tetragonal LiNa2O4P (space group I-42m) / MACE-MPA-0 (machine-learned potential) / average volume per atom 12.8 Å³/atom
orthorhombic CdCu2Se2SiTe2 (space group Fmm2) / r2SCAN meta-GGA / formation enthalpy -0.33 eV atom⁻¹
KN3 (space group R-3m) / PET-MAD-S 1.6 (machine-learned potential) / minimum optical phonon frequency ω_min at the Γ point (imaginary modes negative) 138.4 cm⁻¹
orthorhombic CaFH3K2 (space group Immm), (001) biaxial strain, ε = -1% / HSE06 hybrid DFT / calculated min. direct gap 4.524 eV / strain-induced change in total energy 0.841 meV atom⁻¹ / mean in-plane normal stress in the tension-positive convention -0.702 GPa
SrMg4InPd2 (space group Immm) / optB88-vdW (remark: doubtful: it includes the strain energy of another functional's geometry) / formation enthalpy -0.49 eV atom⁻¹
PdInSn (space group P42/mmc) / r2SCAN meta-GGA / mass density 8.478 g/cm3 / avg. NN distance r_NN 2.786 angstrom / unit cell dimension a 4.537 angstrom / length of lattice vector c 6.468 angstrom / average nearest-neighbor distance at the 8-coordinate Pd site 2.786 angstrom
cubic CaF6Pb (space group Fm-3m), at 4 GPa / DFT-LDA / average volume per atom 18.0 Å³/atom
monoclinic Al2As2InN (space group Cm), at 4 GPa / r2SCAN meta-GGA / distance from nitrogen to the furthest atom in its first coordination sphere 2.207 angstrom / volumetric change -4.014 %
cadmoselite (CdSe), (10-10) biaxial strain, ε = -1% / DFT-LDA / minimum optical phonon frequency ω_min at the Γ point (imaginary modes negative) 31.13 cm⁻¹
ScZn2Al (space group P4/mmm) / GGA-PBEsol / formation enthalpy -0.35 eV atom⁻¹
orthorhombic AuKRbSb (space group Ama2) / GGA-PBEsol (remark: doubtful) / average high-frequency dielectric constant 7.706 / directionally averaged long-wavelength refractive index 2.776
monoclinic O4ScTa (space group P21/c) / r2SCAN meta-GGA (remark: without LO-TO splitting) / maximum zone-center phonon frequency (no LO-TO splitting) 865 cm⁻¹
monoclinic OSbTa (space group P21/c) / DFT-LDA (remark: doubtful: it includes the strain energy of another functional's geometry) / formation enthalpy -1.18 eV atom⁻¹
tetragonal ordered HgS0.25Se0.75 (space group P-4m2) / Stillinger-Weber (force field) (remark: without LO-TO splitting) / maximum zone-center phonon frequency (no LO-TO splitting) 336 cm⁻¹
orthorhombic LaO4Ta (space group Cmc21), (100) biaxial strain, ε = +1.5% / GGA-PBEsol / calculated min. direct gap 3.737 eV
monoclinic ordered AuGaSe1.5S0.5 (space group Pm) / rVV10 / hole effective mass (harmonic mean over directions) 0.442 m₀ / VRH shear modulus G 16.05 GPa / VRH-averaged elastic modulus E 40.34 GPa / Poisson's ratio (Hill) 0.257